Simulation summary

Ba4MgTa10O30 (space group Imm2) by HSE06 => average volume per atom 13.4 Å³/atom
DyHCl2 (space group P6_3/mmc, No. 194) by rev-vdW-DF2 => average volume per atom 19.4 Å³/atom
BaLu7W8O32 (space group P1, No. 1) by r2SCAN+U => average volume per atom 12.2 Å³/atom
CuSn2 (space group Fm-3m, No. 225) by r2SCAN+rVV10 => average volume per atom 21.8 Å³/atom